Q: What does r2SCAN+rVV10 give for the reaction SbCl3(g) → SbCl2* + Cl* (dissociative adsorption) at the two atoms of one dimer (bare Si and bare Si) on otherwise Cl-saturated Si(001)(2×1) (surface cell area 2.36 nm²)?
A: The new Sb-Si bond length in the product is 2.64 Å and the new Cl-Si bond length in the product is 2.06 Å.